First-principles data

r2SCAN + T-matrix and Boltzmann transport run on 3C-SiC (space group F-43m), Li on C's site, charge +1, 2 unpaired electrons, Li relaxed off the site, like an interstitial beside a vacancy, no free-carrier scattering, 1e20 defects/cm³ (remark: this method missed its lab check on dopants that give free carriers; the defect's scattering is probably a little low; leaves out scattering by the defect's spin or reorientation; may not be converged in the phonon mesh; rough, as a distortion around the defect is nearly unstable) finished: lattice thermal conductivity reduction at room temperature = 79 %, defect contribution to the thermal resistivity at room temperature = 7.4 m K/kW